{"compound": "AlN", "system": "B(Al)-Mg(Al), charge 0, spin 1/2, about Cs symmetry, nucleus: N with 1 B at 1.47 Å, 2 Al at 1.90 to 1.91 Å and 1 Mg at 2.12 Å, 3.26 Å from the atom with the most spin", "method": "HSE06", "principal component of A(¹⁴N) with the smallest absolute value [MHz]": 0.59, "principal component of A(¹⁴N) with the second-largest magnitude [MHz]": 0.68, "A(¹⁴N) principal value (largest in magnitude) [MHz]": 4.77, "part of the ¹⁴N hyperfine constant a_iso due to core-electron spin polarization [MHz]": -1.28}